Calculated properties

Ba2Cs2S6U (C2/m), T = 600 K / r2SCAN+rVV10 / phonon frequency below which 50% of the heat is carried for a grain size of 100 nm 38 cm-1 / phonon frequency below which 90% of the heat is carried for a grain size of 100 nm 114 cm-1
SrPdWO$_6$ (No. 149), at 600 kelvin / DFT (r2SCAN) / phonon frequency below which 50% of the heat is carried for a grain size of 100 nm 64 cm-1 / phonon frequency below which 90% of the heat is carried for a grain size of 100 nm 240 cm-1
Sr$_2$ZnSbP (No. 11), at 300 kelvin / r2SCAN+rVV10 / phonon frequency below which 50% of the heat is carried for a grain size of 100 nm 55 cm-1 / phonon frequency below which 90% of the heat is carried for a grain size of 100 nm 114 cm-1
C$_2$H$_3$K$_2$O$_5$P (No. 14), at 300 kelvin / r2SCAN+rVV10 / phonon frequency below which 50% of the heat is carried for a grain size of 100 nm 40 cm-1 / phonon frequency below which 90% of the heat is carried for a grain size of 100 nm 144 cm-1
SrHfTeO6 (P-31c), at 600 K / DFT (r2SCAN) / phonon frequency below which 50% of the heat is carried for a grain size of 100 nm 63 cm-1 / phonon frequency below which 90% of the heat is carried for a grain size of 100 nm 176 cm-1
MnPtTeO6 (P-31c), at 300 K / r2SCAN+U / phonon frequency below which 50% of the heat is carried for a grain size of 100 nm 91 cm-1 / phonon frequency below which 90% of the heat is carried for a grain size of 100 nm 218 cm-1
CuMgInTe$_3$ (No. 8), at 300 kelvin / r2SCAN+rVV10 / phonon frequency below which 50% of the heat is carried for a grain size of 100 nm 40 cm-1 / phonon frequency below which 90% of the heat is carried for a grain size of 100 nm 80 cm-1
RuS$_2$ (No. 58), at 600 kelvin / DFT (r2SCAN) / phonon frequency below which 50% of the heat is carried for a grain size of 100 nm 139 cm-1 / phonon frequency below which 90% of the heat is carried for a grain size of 100 nm 293 cm-1
Ni$_2$WSe$_4$ (No. 121), at 600 kelvin / r2SCAN+rVV10 / phonon frequency below which 50% of the heat is carried for a grain size of 100 nm 43 cm-1 / phonon frequency below which 90% of the heat is carried for a grain size of 100 nm 111 cm-1
MnMoSe4 (P-6m2), at 300 K / r2SCAN+rVV10 / phonon frequency below which 50% of the heat is carried for a grain size of 100 nm 79 cm-1 / phonon frequency below which 90% of the heat is carried for a grain size of 100 nm 129 cm-1
LiMnFeO$_4$ (No. 74), at 600 kelvin / r2SCAN+U / phonon frequency below which 50% of the heat is carried for a grain size of 100 nm 102 cm-1 / phonon frequency below which 90% of the heat is carried for a grain size of 100 nm 269 cm-1
BaNi$_2$Sn$_2$O$_7$ (No. 139), at 600 kelvin / r2SCAN+U / phonon frequency below which 50% of the heat is carried for a grain size of 100 nm 117 cm-1 / phonon frequency below which 90% of the heat is carried for a grain size of 100 nm 293 cm-1
BSe (No. 166), at 300 kelvin / r2SCAN+rVV10 / phonon frequency below which 50% of the heat is carried for a grain size of 100 nm 139 cm-1 / phonon frequency below which 90% of the heat is carried for a grain size of 100 nm 212 cm-1
SmZrF$_7$ (No. 4), at 300 kelvin / DFT (r2SCAN) / phonon frequency below which 50% of the heat is carried for a grain size of 100 nm 61 cm-1 / phonon frequency below which 90% of the heat is carried for a grain size of 100 nm 211 cm-1
KLiPO3F·H2O (P21/c), at 300 K / DFT (r2SCAN) / phonon frequency below which 50% of the heat is carried for a grain size of 100 nm 50 cm-1 / phonon frequency below which 90% of the heat is carried for a grain size of 100 nm 157 cm-1
PtSnS4 (P2/m), at 300 K / r2SCAN+rVV10 / phonon frequency below which 50% of the heat is carried for a grain size of 100 nm 86 cm-1 / phonon frequency below which 90% of the heat is carried for a grain size of 100 nm 140 cm-1
K$_2$NaAlO$_3$ (No. 67), at 300 kelvin / DFT (r2SCAN) / phonon frequency below which 50% of the heat is carried for a grain size of 100 nm 94 cm-1 / phonon frequency below which 90% of the heat is carried for a grain size of 100 nm 397 cm-1
K$_6$MnS$_4$ (No. 186), at 300 kelvin / r2SCAN+rVV10 / phonon frequency below which 50% of the heat is carried for a grain size of 100 nm 40 cm-1 / phonon frequency below which 90% of the heat is carried for a grain size of 100 nm 120 cm-1
Sc$_2$GeTe$_4$ (No. 12), at 300 kelvin / r2SCAN+rVV10 / phonon frequency below which 50% of the heat is carried for a grain size of 100 nm 44 cm-1 / phonon frequency below which 90% of the heat is carried for a grain size of 100 nm 177 cm-1
MgNiSnO$_4$ (No. 74), at 600 kelvin / r2SCAN+U / phonon frequency below which 50% of the heat is carried for a grain size of 100 nm 92 cm-1 / phonon frequency below which 90% of the heat is carried for a grain size of 100 nm 259 cm-1
HfFeRhAl (No. 216), at 300 kelvin / DFT (r2SCAN) / phonon frequency below which 50% of the heat is carried for a grain size of 100 nm 90 cm-1 / phonon frequency below which 90% of the heat is carried for a grain size of 100 nm 184 cm-1
MgO (No. 72), at 300 kelvin / DFT (r2SCAN) / phonon frequency below which 50% of the heat is carried for a grain size of 100 nm 175 cm-1 / phonon frequency below which 90% of the heat is carried for a grain size of 100 nm 344 cm-1
ErAgW$_2$O$_8$ (No. 12), at 300 kelvin / DFT (r2SCAN) / phonon frequency below which 50% of the heat is carried for a grain size of 100 nm 75 cm-1 / phonon frequency below which 90% of the heat is carried for a grain size of 100 nm 418 cm-1
Ca4NF5 (Immm), at 300 K / DFT (r2SCAN) / phonon frequency below which 50% of the heat is carried for a grain size of 100 nm 120 cm-1 / phonon frequency below which 90% of the heat is carried for a grain size of 100 nm 292 cm-1